First-principles data

At the TASK level, interstitial H near the interface of amorphous Al2O3 on amorphous In3GaZn2O8 (3.3 Å into the amorphous In3GaZn2O8 from interface 2, bonded to 1 O at charge +1, bonded to 1 In + 1 Zn at charge -1) (remark: one site in one model; the glass itself may hold the carrier; the same calculation in HSE06 missed its lab check) shows a (+1/-1) charge transition level above the VBM of amorphous In3GaZn2O8 of 1.99 eV. According to HSE06 hybrid DFT, near-interfacial V_O defect with one N atom added, a-HfO2 on a-In3GaZn2O8 (0.5 Å deep in a-In3GaZn2O8, measured from interface 2) (remark: one site in one model; includes a wider rearrangement of the stack; this method missed its lab check) has a (+3/+2) charge transition level above the VBM of amorphous In3GaZn2O8 of 1.04 eV and a (+2/+1) charge transition level above the VBM of amorphous In3GaZn2O8 of 1.19 eV.